The (100) surface plane of Cu₂Ti [Cmcm] (7.9-Å-thick slab) was studied in HISS, where its work function Φ equals 4.9 eV.
The (001) surface of Hf2NiC [Cmcm] (10.1 Å film) was studied in r²SCAN, where its work function Φ equals 3.7 eV.
The (110) surface of HfZrAuAg [P4mm] (4.9 Å film) was studied in GGA-PBEsol, where its work function Φ equals 4.2 eV.
The (100) surface plane of In₄RhIr₃ [I4/mmm] (6.9-Å-thick slab) was studied in r²SCAN, where its work function Φ equals 4.8 eV.
Within r2SCAN+rVV10, the (010) surface plane of NiZrGe [Pnma] (3.9-Å-thick slab) is found to have a work function Φ of 4.4 eV.
The (100) surface plane of Ta₂HfGe₂ [P4/mbm] (3.5-Å-thick slab) was studied in r²SCAN, where its work function Φ equals 4.5 eV.
Within HISS, the (001) surface plane of CoTiP [Pnma] (6.8-Å-thick slab) is found to have a work function Φ of 3.6 eV.
Within rVV10, a 2D slab of Hf₃S₂SeTe₃ [R3] (1L) is found to have a work function Φ of 4.8 eV.
The (100) surface of MgCo2B2 [I4/mmm] (3.4 Å film) was studied in AM05, where its work function Φ equals 3.6 eV.
Tantalum on the tungsten site in a sheet of WOF₃ (1 out of 4) was studied in GGA-PBEsol, where its work function Φ equals 5.6 eV.
A neutral Hf vacancy in a sheet of Hf2TaSe6 (27-atom cell) was studied in rMS-RPBEl (remark: doubtful), where its work function Φ equals 5.6 eV.
A sheet of FeNb2S6 was studied in r2SCAN+rVV10, where its work function Φ equals 5.6 eV.
Within v2-sregTM, the (100) surface of Pd4Au4Bi [I4/mmm] (8.7 Å film) is found to have a work function Φ of 4.7 eV.
The (100) surface plane of TiWSi₂ [Pmn2₁] (4.0-Å-thick slab) was studied in GGA-PBEsol, where its work function Φ equals 4.6 eV.
A 2D slab of NiMnS₄ [C2/m] (number of layers: 2) was studied in r2SCAN+rVV10, where its work function Φ equals 5.9 eV.
A 2D slab of LaGeI [P3̄m1] (number of layers: 2) was studied in SCAN+rVV10 (remark: doubtful), where its work function Φ equals 4.2 eV.
The (100) surface of NiNbO4 [C2/m] (11.4 Å film) was studied in GGA-PBEsol (remark: doubtful), where its work function Φ equals 6.1 eV.
Within BEEF-vdW, the (110) surface plane of FeB-type zirconium monogermanide (5.1-Å-thick slab) is found to have a work function Φ of 4.2 eV.
Within HSE, a film, in (010) orientation, of NiHf₂GeSi (roughly 8 angstroms thick, using the ordered phase's crystallographic axes, outermost germanium atoms replaced by vanadium) is found to have a work function Φ of 4.1 eV.
Within LDA, a sheet of Ti2Sn3Se10 [C2/m] (2 layers) is found to have a work function Φ of 6.1 eV.
Within HISS, the (101̄1) surface plane of Zn₇Ta₆ [R3̄m] (4.3-Å-thick slab) is found to have a work function Φ of 4.2 eV.
Within r²SCAN, the (100) surface plane of AlZnZr₂ [I4/mmm] (4.3-Å-thick slab) is found to have a work function Φ of 3.5 eV.
Within optB86b-vdW, a film, in (0001) orientation, of Co₉Nb₂Ta (roughly 12 angstroms thick, using the ordered phase's crystallographic axes, outermost cobalt atoms replaced by platinum) is found to have a work function Φ of 5.5 eV.
The (001) surface plane of Ta₅Sb₄ [I4/m] (3.5-Å-thick slab) was studied in r²SCAN, where its work function Φ equals 4.2 eV.